DFT results

An In atom (neighbours O at 2.16, 2.18, 2.23 and 2.24 Å; H at 1.85 Å; nearest metal Ga at 3.16 Å; 1.85 Å from the defect) at interstitial H (charge -1; as H on metal; nearest metals In at 1.8 Å, In at 1.9 Å, Ga at 3.1 Å, Ga at 3.2 Å and Zn at 3.4 Å) in InGaZnO₄ in the amorphous phase was studied in r2SCAN ΔSCF (remark: not checked against measurements; a learned potential made the glass; usually not the lowest form at this charge; includes a lasting rearrangement of the glass; without the cell's charged background, about 0.2 eV higher per unit of positive charge), where its core-level In 3d binding-energy shift (relative to its element's mean in the defect-free film) equals 0.09 eV.